{"compound": "Ba₂Cu₃As₄", "space_group": "Ibam, #72", "method": "r²SCAN", "remark": "metallic, and in good metals electrons carry most of the heat", "bulk modulus divided by modulus of rigidity": 1.81, "P-wave velocity VP [km s⁻¹]": 4.09, "speed of sound (transverse waves) [km s⁻¹]": 2.31, "mean sound velocity vm [km s⁻¹]": 2.56, "θ_Debye [K]": 272, "minimum phonon thermal conductivity [W/m-K]": 0.61}
{"compound": "Mg6Zn7", "space_group": "R-3m", "method": "r²SCAN", "shear modulus G [GPa]": 32.3, "modulus of elasticity in tension [GPa]": 82.8, "Poisson ratio": 0.28, "volumetric mass density [g/cm3]": 4.49, "hydrostatic bulk modulus [GPa]": 62.6, "A^U": 0.20}
{"compound": "VW₂Al", "space_group": "Ama2, #40", "method": "r²SCAN", "ε1 at 633 nm": 5.1, "imaginary part of the dielectric function at 633 nm": 29}
{"compound": "Hf4GeAs", "space_group": "P4/mcc", "method": "r²SCAN", "plasma energy [eV]": 3.84, "root-mean-square Fermi velocity [×10⁵ m/s]": 5.66, "figure of merit ρ0λ [×10⁻¹⁶ Ω m²]": 20.4, "min. plasma freq. [eV]": 2.31, "ωp,max [eV]": 5.80, "resistivity × MFP along the best axis [×10⁻¹⁶ Ω m²]": 9.68}
{"compound": "K₂GeSeS₂", "space_group": "P1̄, #2", "method": "r²SCAN+rVV10", "convex hull distance ΔE_hull [meV atom⁻¹]": 2, "cohesive energy [eV per atom]": 3.54, "volumetric mass density [g/cm3]": 2.84}
{"compound": "MnFeSb", "space_group": "Pnma, #62", "method": "r²SCAN", "plasma energy [eV]": 2.55, "root-mean-square Fermi velocity [×10⁵ m/s]": 3.77, "figure of merit ρ0λ [×10⁻¹⁶ Ω m²]": 31.0, "min. plasma freq. [eV]": 1.61, "ωp,max [eV]": 3.19, "resistivity × MFP along the best axis [×10⁻¹⁶ Ω m²]": 20.5}
{"compound": "Rb3SrHg2F9", "space_group": "P-3m1", "method": "r²SCAN shifted to the HSE06 gap", "direct absorption onset at α = 1 μm⁻¹ [eV]": 4.25, "calculated onset energy in excess of the band gap Eg [eV]": 0.30, "direct absorption onset at α = 10 μm⁻¹ [eV]": 5.99, "α_dir(589 nm) [per μm]": 0.00, "ideal PCE at 0.5 μm absorber thickness (direct transitions only) [%]": 0.0}
{"compound": "NpPuO4", "space_group": "R-3m", "method": "r²SCAN+U", "net magnetization [μB/atom]": 1.2}
{"compound": "Y₆In₂ON", "space_group": "Fm3̄m, #225", "method": "r²SCAN", "shear modulus G [GPa]": 62.7, "modulus of elasticity in tension [GPa]": 152, "Poisson ratio": 0.22, "volumetric mass density [g/cm3]": 5.99, "hydrostatic bulk modulus [GPa]": 89.2, "A^U": 0.00}
{"compound": "CrSn₂V₃(PO₄)₆", "space_group": "P1, #1", "method": "r²SCAN+U", "elastic tensor component C44 [GPa]": 48.5, "elastic tensor component C55 [GPa]": 59.5, "elastic tensor component C66 [GPa]": 54.5, "elastic tensor component C14 [GPa]": 3.6, "elastic tensor component C15 [GPa]": -1.1, "elastic tensor component C16 [GPa]": -1.6}
{"compound": "Ba2Mg4Sn3Sb", "space_group": "P-4m2", "method": "r²SCAN", "unscreened Drude plasma energy [eV]": 4.09, "lowest bare plasma energy over all polarisations [eV]": 0.45, "lowest plasmon energy [eV]": 11.11, "solar absorptance of an opaque sample [%]": 50, "fraction of daylight transmitted by a 10-nm-thick film [%]": 21, "hyperbolic bandwidth [eV]": 0.83}
{"compound": "AgAl(SeO3)2", "space_group": "Pna21", "method": "r²SCAN", "ΔEf [eV per atom]": -1.4}